First-principles data

| formula | symmetry | functional | result |
|---|---|---|---|
| PdV3Sb3 | C2 | r2SCAN+rVV10 | site magnetic moment (max.) 1.26 Bohr magnetons; spontaneous magnetization 0.07 T; spin polarization ratio at the Fermi energy (absolute value) 12 %; lowest energy among non-FM spin configurations, referenced to FM -22 meV per magnetic atom |
| Cr2RuSb6 | Pmn21 | r2SCAN+rVV10 | ρ 7.72 g/cc; ΔE vs. competing phases 13 meV per atom; E_coh per atom 3.59 eV per atom; D(EF) 0.17 per eV per atom |